Calculated properties

r2SCAN run on CaPt6Ga4 (P-6m2) finished: volume per atom = 16.4 A^3/atom
PBEsol run on Ti₆N₅ (C2/m) finished: volume per atom = 10.1 A^3/atom
r2SCAN run on Cd₁₁Hg₁₂BO₂₄ (C2/m) finished: volume per atom = 15.2 A^3/atom
r2SCAN run on Bi₁₄O₂₄S (Cm) finished: volume per atom = 16.8 A^3/atom